r²SCAN gives an In atom (with a share of the trapped electrons; neighbours O at 2.10, 2.12 and 2.19 Å; nearest metal Zn at 2.53 Å; 1.8 Å from the defect) at an O vacancy (charge 0; the missing O was bonded to 2 In and 1 Zn; nearest metals In at 1.8 Å, Zn at 2.1 Å, In at 2.5 Å, Ga at 3.1 Å and Ga at 3.6 Å) in low-density a-InGaZnO4 (ρ = 5.24 g/cm³) (remark: a learned potential made the glass) an additional s electron count in the atom's sphere compared with its defect-free value of 0.16.